First-principles data

Calculations on a neutral vacancy on the nitrogen sublattice (next to 6 Hf) in rhombohedral C2 Hf3 N3 Ti2 (space group R-3m, No. 166) (relative to the pure elements, supercell of 40 atoms) with GAM (remark: doubtful: it includes the strain energy of another functional's geometry) yield a formation energy E_f of 1.69 eV.
Calculations on the (101) tetragonal Na1 Po1 Se2 surface (space group I41/amd, No. 141) (thickness t = 16.0 Å) with r²SCAN yield a vacuum work function of 4.17 eV.
Calculations on a neutral Li interstitial in Cd5ZnS5Se (space group Cm) (36-atom cell) with N12 yield a calculated maximum bandgap in the neighbourhood of the Fermi energy of 1.185 eV and a calculated energy gap between occupied and unoccupied states of 0.000 eV.
With r²SCAN, we obtain for the (110) surface of AuCuSi (space group F-43m) (6.1 Å film) a surface energy of 0.97 J m-2.
Calculations on monoclinic As4 Cd6 K3 P2 Rb3 (space group C2/m, No. 12) with HSE yield an average distance d_avg from P to the 3 nearest atoms of 2.540 angstrom and an average distance d_avg from As to the 3 nearest atoms of 2.633 angstrom.
Calculations on a neutral zinc antisite on the cadmium site (next to 4 S) in rhombohedral Cd2 S6 Se1 Zn5 (space group R3m, No. 160) (relative to the pure elements, supercell of 42 atoms) with HSE yield a formation energy E_f of -0.52 eV.
Calculations on the (110) tetragonal Hf1 N4 Nb1 Zr2 surface (space group P4/mmm, No. 123) (thickness t = 9.0 Å) with r²SCAN+D3(BJ)-ATM yield a vacuum work function of 2.26 eV.
With HSE, we obtain for the (010) monoclinic Ni1 Rh4 Zn1 surface (space group C2/m, No. 12) (thickness t = 15.7 Å) a density of electronic states g(E) within roughly 0.2 eV on either side of the Fermi level of 0.821 states/eV per atom.
With HSE, we obtain for the (100) orthorhombic YFeO3 surface (thickness t = 11.1 Å) (remark: doubtful: the run may have ended in a false, metastable or unconverged electronic or spin state) an ionization potential of 5.59 eV.
With r²SCAN, we obtain for a (001) film of La5P4As (about 11 Å thick ({110} on the underlying cubic axes), with Sc for the outermost La) a density of electronic states g(E) within roughly 0.2 eV on either side of the Fermi level of 0.464 states/eV per atom.
Calculations on tantalum at the zirconium position in tetragonal In1 Ti1 Zr2 (space group P4/mmm, No. 123) (1-in-16 replacement) with HSE yield a density of electronic states g(E) within roughly 0.4 eV on either side of the Fermi level of 0.790 states/eV per atom.
With rMS-RPBEl, we obtain for orthorhombic Ca2 Ga1 Rh4 Sn3 (space group C222, No. 21) a density of electronic states g(E) within roughly 0.4 eV on either side of the Fermi level of 0.478 states/eV per atom.
Calculations on the (100) surface of Na2CN2 (space group C2/m) (14.2 Å film) with rev-vdW-DF2 yield a calculated bandgap energy of 2.07 eV.
With SCAN, we obtain for rhombohedral Pt3 Sn4 (space group R-3m, No. 166) (remark: doubtful: it includes the strain energy of another functional's geometry) an E_f of -0.63 eV/atom.
With DD-r²SCANH, we obtain for zirconium at the bismuth position in rhombohedral Bi6 O12 Te1 (space group R-3, No. 148) (1-in-12 replacement) a calculated maximum bandgap in the neighbourhood of the Fermi energy of 2.132 eV, a calculated energy gap between occupied and unoccupied states of 2.132 eV, a net spin magnetization integrated over the cell of 1 μB and a largest atomic spin magnetic moment of 0.165 μB.
Calculations on the (11-20) hexagonal Si1 Sr1 Zn1 surface (space group P63/mmc, No. 194) (thickness t = 6.4 Å) with HSE (remark: doubtful) yield an electron affinity χ of 3.53 eV.
With PBEsol+D3, we obtain for KAu2AsSe4 (space group I222) a calculated bandgap energy of 0.60 eV.
With HSE, we obtain for a (110)-cut slab of Au1 Pd2 Zn1 (with a thickness of about 9 Å) a vacuum work function of 4.88 eV.
Calculations on a (100)-cut slab of Mn1 Pd1 Si2 Y1 (thickness of about 8 Å, with substitution of the outermost Mn by Re) with LDA (remark: doubtful) yield a vacuum work function of 4.39 eV.
With HSE, we obtain for tin at the bismuth position in monoclinic Al1 Bi1 Ca2 O6 (space group P21/c, No. 14) (1-in-4 replacement) a calculated energy gap between occupied and unoccupied states of 0.341 eV, a net spin magnetization integrated over the cell of 1 μB and a largest atomic spin magnetic moment of 0.222 μB.
Calculations on the (100) tetragonal Ca1 Ge2 Mn1 Pd1 surface (space group I-4m2, No. 119) (thickness t = 4.1 Å) with HSE (remark: doubtful) yield a spin polarization P close to the Fermi level of -5.49 %.
Calculations on cadmium at the bismuth position in tetragonal Bi2 Mn1 S4 (space group I41/amd, No. 141) (1-in-8 replacement) with LDA (remark: doubtful) yield a net spin magnetization integrated over the cell of 0.087 μB and a largest atomic spin magnetic moment of 4.161 μB.
With r²SCAN, we obtain for iodine at the sulfur position (3-fold site) in marrite (AgPbAsS3) (1-in-12 replacement) a unit-cell parameter a of 6.101 angstrom, a lattice parameter b of 12.54 angstrom, a lattice parameter c of 7.700 angstrom, an average of the 3 shortest interatomic distances from the doping site of 3.063 angstrom and a volumetric strain based on volume per atom of 3.656 %.
With HSE, we obtain for the (100) tetragonal Al1 Au1 Nb1 surface (space group I4mm, No. 107) (thickness t = 8.9 Å) a vacuum work function of 3.85 eV.
With HSE, we obtain for trigonal B1 Ga1 N1 P1 (space group P3m1, No. 156) a V/N of 11.7 Å³/atom.
Calculations on BeZnS2 (space group I-42d) with HSE yield a calculated minimum direct energy gap of 4.152 eV.
Calculations on the (110) monoclinic Ga1 Ir2 Ti8 surface (space group C2/m, No. 12) (thickness t = 4.1 Å) with GGA-PBEsol yield a surface energy of 2.20 J m-2.
Calculations on a neutral vacancy on the nitrogen sublattice in trigonal C1 N1 Zr6 (space group P-31c, No. 163) (32-atom simulation cell) with HSE12 yield a density of electronic states g(E) within roughly 0.4 eV on either side of the Fermi level of 0.571 states/eV per atom.
With HSE, we obtain for a (11-20) film of YHfP2 (about 8 Å thick (on the ordered crystal's own axes), with Lu for the outermost Y) a density of electronic states g(E) within roughly 0.2 eV on either side of the Fermi level of 0.321 states/eV per atom.
With r²SCAN, we obtain for Co substituting for Pd in SrMgPdSi2 (space group I-4m2) (1 in 5) a unit-cell parameter a of 4.267 angstrom, a lattice parameter c of 10.81 angstrom, an average of the 4 shortest interatomic distances from the doping site of 2.502 angstrom and a volumetric strain based on volume per atom of -0.538 %.
With r²SCAN, we obtain for triclinic O16 Pd1 Si7 (space group P1, No. 1) (middle dopant–dopant configuration) a closest separation of the Pd atom pair of 4.420 angstrom.
With GGA-PBEsol, we obtain for tetragonal Fe1 Ga2 Ni5 (space group I4/mmm, No. 139) a transverse elastic wave velocity in the polycrystal of 2.982 km s⁻¹ and a Debye temperature from elastic constants of 444.2 K.